Simulation summary

[DD-r2SCANH+SOC] AlGaTa2O8 (Cm, No. 8): computed direct gap Eg,dir = 7.301 eV
[r2SCAN+rVV10] LuBiO4 (P2/c, No. 13): computed direct gap Eg,dir = 1.006 eV
[DFT (PBEsol)] K2Li4BiSb (Pmm2), -2.25% uniaxial strain along [001]: computed direct gap Eg,dir = 0.625 eV
[DFT (PBEsol)] Ba2HfPdO6 (Fm-3m, No. 225): computed direct gap Eg,dir = 1.199 eV
[DFT (r2SCAN)] Cs2MgSnCl6 (Fm-3m, No. 225): computed direct gap Eg,dir = 3.775 eV
[GW (G0W0 from HSE06)] Al3GaO4 (P1, No. 1), uniaxial strain ε = +1.2% along [001]: computed direct gap Eg,dir = 4.876 eV
[HSEsol] In2Ga2AsP2Sb (P2, No. 3), at p = 1 GPa: computed direct gap Eg,dir = 0.567 eV
[hybrid DFT (HSE06)] wurtzite-stannite Cu2CdSiSe4, uniaxial strain ε = +3% along [010]: computed direct gap Eg,dir = 1.570 eV, strain energy per atom = 4.033 meV atom⁻¹, σ_uniaxial (tensile > 0) = 1.891 GPa